First-principles data

Formula & Symmetry & System & Method & Remark & Apparent c-axis diffusion activation energy at 300 °C, W antisite–vacancy complex mechanism, formation plus migration [eV] \\
\hline
Al5W & P6322, hexagonal & 0.2 at% W above stoichiometry & RPBE + dilute-defect thermodynamics & the same calculation in r2SCAN missed its lab check on diffusion in compounds; a lower path may exist & 2.90 \\